A (001) slab of manganese molybdenum oxide Mn2MoO5 [I4_1/amd] was studied in r2SCAN, where its ionization energy equals 4.35 eV.
the vanadium cobalt beryllium boride V4Co2BeB12 [Immm] was studied in r2SCAN, where its shear modulus equals 203 GPa and its Young's modulus equals 493 GPa.
Y2GaP3 [Pmn21] was studied in r²SCAN+rVV10, where its calculated band gap equals 0.00 eV.
Ga2Ge7 [P31m] was studied in r2SCAN, where its formation energy equals 0.07 eV/atom.